Calculated properties

crystal  symmetry  theory  remark  result
ordered Al2Se2Te0.5S0.5  Pmm2  HSE06  -  volumetric mass density 3.449 g/cm³; average nearest-neighbor distance ⟨dNN⟩ 2.368 Å; lattice constant a 7.126 Å; unit-cell parameter b 7.131 Å; unit-cell parameter c 11.06 Å; average bond length from Al to its 4 closest atoms 2.422 Å
Si4CSnGe2  Cm  PBEsol  -  volumetric mass density 4.175 g/cm³; average nearest-neighbor distance ⟨dNN⟩ 2.202 Å; lattice constant a 12.83 Å; unit-cell parameter b 3.756 Å; unit-cell parameter c 6.514 Å; lattice parameter β (conventional cell) 100.3 deg
Ge2BiSb3Se8  Pm  r2SCAN+rVV10  -  volumetric mass density 6.076 g/cm³; average nearest-neighbor distance ⟨dNN⟩ 2.740 Å; lattice constant a 6.946 Å; unit-cell parameter b 4.006 Å; unit-cell parameter c 13.47 Å; lattice parameter β (conventional cell) 99.95 deg
ordered In0.5Ga0.5SeTe  P1  HSE06  -  volumetric mass density 5.471 g/cm³; average nearest-neighbor distance ⟨dNN⟩ 2.522 Å; lattice constant a 7.258 Å; unit-cell parameter b 7.708 Å; unit-cell parameter c 8.082 Å; average bond length from Ga to its 4 closest atoms 2.580 Å
ordered ScTa0.25Nb0.75O4  C2  r2SCAN  -  volumetric mass density 5.282 g/cm³; average nearest-neighbor distance ⟨dNN⟩ 1.942 Å; lattice constant a 9.621 Å; unit-cell parameter b 11.42 Å; unit-cell parameter c 7.023 Å; lattice parameter β (conventional cell) 133.1 deg
Sr4PdAu7Sn2Ge6  I-42m  r2SCAN  -  volumetric mass density 9.407 g/cm³; average nearest-neighbor distance ⟨dNN⟩ 2.768 Å; lattice constant a 6.373 Å; unit-cell parameter c 21.81 Å; average bond length from Pd to its 4 closest atoms 2.557 Å; average bond length from Au to its 4 closest atoms 2.673 Å
HfNb2MoO6  R3  r2SCAN  -  volumetric mass density 7.898 g/cm³; average nearest-neighbor distance ⟨dNN⟩ 2.078 Å; lattice constant a 5.020 Å; unit-cell parameter c 16.07 Å; average bond length from Nb to its 6 closest atoms 2.127 Å
Ta12Ir3Rh  Fm-3  r2SCAN  -  volumetric mass density 17.38 g/cm³; average nearest-neighbor distance ⟨dNN⟩ 2.647 Å; lattice constant a 10.29 Å; average bond length from Ir to its 12 closest atoms 2.875 Å; average bond length from Rh to its 12 closest atoms 2.879 Å
ordered LiSrAs0.5P0.5  Pmc2_1  PBEsol  -  volumetric mass density 3.744 g/cm³; average nearest-neighbor distance ⟨dNN⟩ 2.777 Å; lattice constant a 4.425 Å; unit-cell parameter b 7.925 Å; unit-cell parameter c 7.464 Å; average bond length from As to its 9 closest atoms 2.976 Å
Pb6Sn6S8Te3Se  Cm  PBEsol  -  volumetric mass density 6.945 g/cm³; average nearest-neighbor distance ⟨dNN⟩ 2.922 Å; lattice constant a 41.96 Å; unit-cell parameter b 4.227 Å; unit-cell parameter c 7.320 Å; lattice parameter β (conventional cell) 99.98 deg
KAg3Cl2F4  Cmmm  r2SCAN  doubtful  volumetric mass density 4.305 g/cm³; average nearest-neighbor distance ⟨dNN⟩ 2.274 Å; lattice constant a 8.904 Å; unit-cell parameter b 12.03 Å; unit-cell parameter c 3.672 Å; average bond length from F to its 2 closest atoms 2.307 Å
Ba6Al3GaGe2Si2  P1  r2SCAN  -  volumetric mass density 4.420 g/cm³; average nearest-neighbor distance ⟨dNN⟩ 2.957 Å; lattice constant a 6.709 Å; unit-cell parameter b 6.709 Å; unit-cell parameter c 10.51 Å; average bond length from Al to its 3 closest atoms 2.562 Å
Mg3TiCo3Rh  I2_12_12_1  r2SCAN  -  volumetric mass density 6.181 g/cm³; average nearest-neighbor distance ⟨dNN⟩ 2.561 Å; lattice constant a 5.973 Å; unit-cell parameter b 5.977 Å; unit-cell parameter c 12.05 Å; average bond length from Rh to its 14 closest atoms 2.778 Å
CoNi2B  P1  r2SCAN  -  volumetric mass density 8.484 g/cm³; lattice constant a 4.140 Å; unit-cell parameter b 6.276 Å; unit-cell parameter c 6.310 Å
GeSb3  R-3m  r2SCAN  -  volumetric mass density 6.282 g/cm³; average nearest-neighbor distance ⟨dNN⟩ 2.744 Å; lattice constant a 8.311 Å; unit-cell parameter c 11.61 Å; average bond length from Sb to its 3 closest atoms 2.822 Å; average bond length from Ge to its 3 closest atoms 2.744 Å
Ni2SnS4  Fd-3m  r2SCAN  -  volumetric mass density 4.760 g/cm³; average nearest-neighbor distance ⟨dNN⟩ 2.368 Å; lattice constant a 10.06 Å; average bond length from Sn to its 4 closest atoms 2.488 Å
Li6Ac2AsP3  Cm  HSE06  -  volumetric mass density 4.779 g/cm³; average nearest-neighbor distance ⟨dNN⟩ 2.682 Å; lattice constant a 16.07 Å; unit-cell parameter b 4.329 Å; unit-cell parameter c 7.496 Å; lattice parameter β (conventional cell) 117.8 deg
SrNiS2O  Cmcm  r2SCAN  -  volumetric mass density 4.389 g/cm³; average nearest-neighbor distance ⟨dNN⟩ 2.222 Å; lattice constant a 5.143 Å; unit-cell parameter b 11.75 Å; unit-cell parameter c 5.673 Å; average bond length from O to its 2 closest atoms 1.858 Å
Cr3W  C2/m  r2SCAN  -  volumetric mass density 11.24 g/cm³; average nearest-neighbor distance ⟨dNN⟩ 2.508 Å; average bond length from Cr to its 8 closest atoms 2.531 Å
GaIn4BP6  Cm  HSE06  -  volumetric mass density 4.563 g/cm³; average nearest-neighbor distance ⟨dNN⟩ 2.315 Å; lattice constant a 20.66 Å; unit-cell parameter b 3.925 Å; unit-cell parameter c 6.512 Å; lattice parameter β (conventional cell) 90.09 deg
Al5N3As2  C2  HSE06  -  volumetric mass density 3.812 g/cm³; average nearest-neighbor distance ⟨dNN⟩ 2.017 Å; lattice constant a 10.68 Å; unit-cell parameter b 4.862 Å; unit-cell parameter c 7.626 Å; lattice parameter β (conventional cell) 134.0 deg
ordered Zr1.75Ti0.25Si  Amm2  r2SCAN  -  volumetric mass density 5.838 g/cm³; average nearest-neighbor distance ⟨dNN⟩ 2.726 Å; lattice constant a 5.251 Å; unit-cell parameter b 9.261 Å; unit-cell parameter c 9.345 Å; average bond length from Zr to its 15 closest atoms 3.192 Å
Au7CdInGa2  C2  PBEsol  -  volumetric mass density 14.12 g/cm³; average nearest-neighbor distance ⟨dNN⟩ 2.692 Å; lattice constant a 10.13 Å; unit-cell parameter b 9.164 Å; unit-cell parameter c 4.841 Å; lattice parameter β (conventional cell) 114.0 deg
Sr2Li3AgAl2Se8  P2  PBEsol  -  volumetric mass density 4.381 g/cm³; average nearest-neighbor distance ⟨dNN⟩ 2.521 Å; lattice constant a 6.908 Å; unit-cell parameter b 7.855 Å; unit-cell parameter c 6.913 Å; lattice parameter β (conventional cell) 90.29 deg
CaAu4Al8  I4/mmm  r2SCAN  -  volumetric mass density 7.673 g/cm³; average nearest-neighbor distance ⟨dNN⟩ 2.695 Å; lattice constant a 8.967 Å; average bond length from Au to its 10 closest atoms 2.747 Å
In5GaP2Sb4  Cm  r2SCAN  -  volumetric mass density 5.366 g/cm³; average nearest-neighbor distance ⟨dNN⟩ 2.622 Å; lattice constant a 19.23 Å; unit-cell parameter b 4.437 Å; unit-cell parameter c 8.888 Å; lattice parameter β (conventional cell) 103.3 deg
Sr2LaYO8  Cm  PBEsol  -  volumetric mass density 4.869 g/cm³; average nearest-neighbor distance ⟨dNN⟩ 1.971 Å; lattice constant a 14.37 Å; unit-cell parameter b 3.920 Å; unit-cell parameter c 6.931 Å; lattice parameter β (conventional cell) 112.0 deg
Ba2CPNBr2  Cm  r2SCAN  -  volumetric mass density 3.802 g/cm³; average nearest-neighbor distance ⟨dNN⟩ 2.371 Å; lattice constant a 9.687 Å; unit-cell parameter b 5.119 Å; unit-cell parameter c 8.795 Å; lattice parameter β (conventional cell) 100.2 deg
MgCd3Zn2Te2S4  Cm  HSE06  -  volumetric mass density 4.657 g/cm³; average nearest-neighbor distance ⟨dNN⟩ 2.484 Å; lattice constant a 21.92 Å; unit-cell parameter b 4.186 Å; unit-cell parameter c 6.806 Å; lattice parameter β (conventional cell) 90.35 deg
MgHg2S3  Cmc2_1  r2SCAN  -  volumetric mass density 5.805 g/cm³; average nearest-neighbor distance ⟨dNN⟩ 2.485 Å; lattice constant a 12.37 Å; unit-cell parameter b 7.147 Å; unit-cell parameter c 6.752 Å; average bond length from Mg to its 4 closest atoms 2.445 Å
MgAlScCd  I4/mmm  r2SCAN  -  volumetric mass density 4.304 g/cm³; average nearest-neighbor distance ⟨dNN⟩ 2.996 Å; lattice constant a 4.411 Å; unit-cell parameter c 16.55 Å; average bond length from Mg to its 14 closest atoms 3.238 Å; average bond length from Al to its 14 closest atoms 3.212 Å
Ca4SO3Cl4  C2  HSE06+D3  -  volumetric mass density 2.449 g/cm³; average nearest-neighbor distance ⟨dNN⟩ 2.210 Å; lattice constant a 18.81 Å; unit-cell parameter b 4.364 Å; unit-cell parameter c 6.680 Å; lattice parameter β (conventional cell) 109.0 deg